{"formula": "low-density a-InGaZnO₄ (ρ = 5.53 g/cm³)", "case": "O atom (bonded to 2 Ga and 1 Zn; 2.57 Å from the defect) at an O vacancy holding two H (charge 0; as two H on metals; the missing O was bonded to 1 In, 1 Ga and 1 Zn; nearest metals Zn at 2.6 Å, In at 2.6 Å, Ga at 2.7 Å, Zn at 2.9 Å and Zn at 3.2 Å)", "xc": "r2SCAN", "remark": "not checked against measurements; a learned potential made the glass; with the core hole its sign may differ", "initial-state O 1s binding energy relative to the average for oxygen in the defect-free film [eV]": 1.08, "initial-state oxygen 1s core-electron binding energy minus that of the same atom without the defect [eV]": 0.55}
{"formula": "amorphous In-Ga-Zn oxide (In:Ga:Zn = 1:1:4)", "case": "O atom (bonded to 2 In and 1 Zn; to 2 In and 2 Zn without the defect; 2.98 Å from the defect) at an O vacancy (charge 0; the missing O was bonded to 1 In and 3 Zn; nearest metals Zn at 1.5 Å, Zn at 1.7 Å, Zn at 1.8 Å, In at 2.3 Å and Zn at 3.3 Å)", "xc": "r2SCAN", "remark": "not checked against measurements; a learned potential made the glass; with the core hole its sign may differ", "initial-state O 1s binding energy relative to the average for oxygen in the defect-free film [eV]": 0.02, "initial-state oxygen 1s core-electron binding energy minus that of the same atom without the defect [eV]": -0.01}
{"formula": "amorphous phase of In-Ga-Zn-O with 10:1:1 cation stoichiometry", "case": "O atom (bonded to 4 In; 2.61 Å from the defect) at an O vacancy holding two H (charge 0; as two H on metals; the missing O was bonded to 3 In and 1 Zn; nearest metals In at 2.1 Å, In at 2.2 Å, Zn at 2.3 Å, In at 3.1 Å and In at 3.2 Å)", "xc": "r2SCAN", "remark": "not checked against measurements; a learned potential made the glass; with the core hole its sign may differ", "initial-state O 1s binding energy relative to the average for oxygen in the defect-free film [eV]": 0.04, "initial-state oxygen 1s core-electron binding energy minus that of the same atom without the defect [eV]": -0.24}
{"formula": "amorphous phase of In-Ga-Zn-O with 3:1:1 cation stoichiometry", "case": "O atom (bonded to 1 Ga and 2 Zn; 1.65 Å from the defect) at interstitial H (charge +1; as a hydroxyl; nearest metals Zn at 2.4 Å, Zn at 2.4 Å, In at 2.6 Å, Zn at 2.8 Å and Zn at 2.9 Å)", "xc": "r2SCAN", "remark": "not checked against measurements; a learned potential made the glass; without the cell's charged background, about 0.2 eV higher per unit of positive charge; with the core hole its sign may differ", "initial-state O 1s binding energy relative to the average for oxygen in the defect-free film [eV]": 0.29, "initial-state oxygen 1s core-electron binding energy minus that of the same atom without the defect [eV]": 0.51}
{"formula": "amorphous phase of In-Ga-Zn-O with 2:1:2 cation stoichiometry", "case": "O atom (bonded to 2 Ga and 1 Zn; 3.00 Å from the defect) at an O vacancy holding one H (charge +1; as H on metal; the missing O was bonded to 1 In, 1 Ga and 2 Zn; nearest metals Zn at 2.0 Å, Zn at 2.0 Å, Ga at 2.2 Å, In at 2.9 Å and Zn at 3.1 Å)", "xc": "r2SCAN", "remark": "not checked against measurements; a learned potential made the glass; includes a lasting rearrangement of the glass; without the cell's charged background, about 0.2 eV higher per unit of positive charge; with the core hole its sign may differ", "initial-state O 1s binding energy relative to the average for oxygen in the defect-free film [eV]": 0.60, "initial-state oxygen 1s core-electron binding energy minus that of the same atom without the defect [eV]": 0.36}
{"formula": "amorphous oxide of In and Zn in the atomic ratio 5:1", "case": "O atom (bonded to 2 In and 2 Zn; 2.74 Å from the defect) at an O vacancy (charge +2; the missing O was bonded to 4 In and 1 Zn; nearest metals Zn at 2.2 Å, In at 2.5 Å, In at 2.6 Å, In at 2.7 Å and In at 2.8 Å)", "xc": "r2SCAN", "remark": "not checked against measurements; a learned potential made the glass; without the cell's charged background, about 0.2 eV higher per unit of positive charge; with the core hole its sign may differ", "initial-state O 1s binding energy relative to the average for oxygen in the defect-free film [eV]": 0.44, "initial-state oxygen 1s core-electron binding energy minus that of the same atom without the defect [eV]": 0.56}
{"formula": "amorphous phase of In-Ga-Zn-O with 1:2:1 cation stoichiometry", "case": "O atom (bonded to 3 Ga; 3.72 Å from the defect) at interstitial H (charge -1; as a hydroxyl; nearest metals Zn at 2.4 Å, Ga at 2.5 Å, Zn at 2.6 Å, Ga at 2.7 Å and Zn at 2.7 Å)", "xc": "r2SCAN", "remark": "not checked against measurements; a learned potential made the glass; it may ionize in a larger cell; metals trap two of the electrons, and in HSE06 such forms are almost never as stable as charge +1; without the cell's charged background, about 0.2 eV higher per unit of positive charge; with the core hole its sign may differ", "initial-state O 1s binding energy relative to the average for oxygen in the defect-free film [eV]": 0.78, "initial-state oxygen 1s core-electron binding energy minus that of the same atom without the defect [eV]": 0.10}
{"formula": "amorphous phase of In-Ga-Zn-O with 1:3:2 cation stoichiometry", "case": "O atom (bonded to 2 Ga and 1 Zn; 2.62 Å from the defect) at an O vacancy holding one H (charge -1; as H on metal; the missing O was bonded to 2 Ga and 1 Zn; nearest metals Zn at 1.2 Å, Ga at 1.8 Å, Ga at 2.2 Å, Zn at 3.1 Å and Zn at 3.6 Å)", "xc": "r2SCAN", "remark": "not checked against measurements; a learned potential made the glass; metals trap two of the electrons, and in HSE06 such forms are almost never as stable as charge +1; includes a lasting rearrangement of the glass; without the cell's charged background, about 0.2 eV higher per unit of positive charge; with the core hole its sign may differ", "initial-state O 1s binding energy relative to the average for oxygen in the defect-free film [eV]": -0.06, "initial-state oxygen 1s core-electron binding energy minus that of the same atom without the defect [eV]": 0.17}
{"formula": "Ga₂O₃ with an amorphous structure", "case": "O atom (bonded to 3 Ga; 3.90 Å from the defect) at interstitial H (charge -1; as H on metal; nearest metals Ga at 1.6 Å, Ga at 2.1 Å, Ga at 2.8 Å, Ga at 2.8 Å and Ga at 3.5 Å)", "xc": "r2SCAN", "remark": "not checked against measurements; a learned potential made the glass; usually not the lowest form at this charge; without the cell's charged background, about 0.2 eV higher per unit of positive charge; with the core hole its sign may differ", "initial-state O 1s binding energy relative to the average for oxygen in the defect-free film [eV]": -0.39, "initial-state oxygen 1s core-electron binding energy minus that of the same atom without the defect [eV]": -0.04}
{"formula": "amorphous phase of In-Ga-Zn-O with 2:1:1 cation stoichiometry", "case": "O atom (bonded to 2 In and 1 Ga; 3.42 Å from the defect) at an O vacancy (charge 0; the missing O was bonded to 3 In and 1 Zn; nearest metals Zn at 1.7 Å, In at 1.8 Å, In at 2.2 Å, In at 2.6 Å and Zn at 3.5 Å)", "xc": "r2SCAN", "remark": "not checked against measurements; a learned potential made the glass; with the core hole its sign may differ", "initial-state O 1s binding energy relative to the average for oxygen in the defect-free film [eV]": -0.18, "initial-state oxygen 1s core-electron binding energy minus that of the same atom without the defect [eV]": -0.14}
{"formula": "amorphous oxide of In and Ga in the atomic ratio 1:1", "case": "O atom (bonded to 3 Ga; 2.81 Å from the defect) at interstitial H (charge -1; as H on metal; nearest metals Ga at 1.6 Å, Ga at 2.0 Å, Ga at 2.8 Å, In at 3.2 Å and In at 3.2 Å)", "xc": "r2SCAN", "remark": "not checked against measurements; a learned potential made the glass; usually not the lowest form at this charge; without the cell's charged background, about 0.2 eV higher per unit of positive charge; with the core hole its sign may differ", "initial-state O 1s binding energy relative to the average for oxygen in the defect-free film [eV]": -0.33, "initial-state oxygen 1s core-electron binding energy minus that of the same atom without the defect [eV]": -0.11}
{"formula": "amorphous oxide of Ga and Zn in the atomic ratio 1:1", "case": "O atom (bonded to 3 Ga; to 4 Ga without the defect; 3.62 Å from the defect) at interstitial H (charge -1; as a hydroxyl; nearest metals Ga at 2.3 Å, Zn at 2.5 Å, Zn at 2.8 Å, Zn at 2.9 Å and Zn at 3.0 Å)", "xc": "r2SCAN", "remark": "not checked against measurements; a learned potential made the glass; metals trap two of the electrons, and in HSE06 such forms are almost never as stable as charge +1; includes a lasting rearrangement of the glass; without the cell's charged background, about 0.2 eV higher per unit of positive charge; with the core hole its sign may differ", "initial-state O 1s binding energy relative to the average for oxygen in the defect-free film [eV]": 0.60, "initial-state oxygen 1s core-electron binding energy minus that of the same atom without the defect [eV]": 0.10}
{"formula": "amorphous oxide of In and Zn in the atomic ratio 1:3", "case": "O atom (bonded to 4 Zn; 3.01 Å from the defect) at interstitial H (charge +1; as a hydroxyl; nearest metals Zn at 2.5 Å, Zn at 2.5 Å, Zn at 2.6 Å, Zn at 2.6 Å and Zn at 2.6 Å)", "xc": "r2SCAN", "remark": "not checked against measurements; a learned potential made the glass; includes a lasting rearrangement of the glass; without the cell's charged background, about 0.2 eV higher per unit of positive charge; with the core hole its sign may differ", "initial-state O 1s binding energy relative to the average for oxygen in the defect-free film [eV]": -0.10, "initial-state oxygen 1s core-electron binding energy minus that of the same atom without the defect [eV]": 0.09}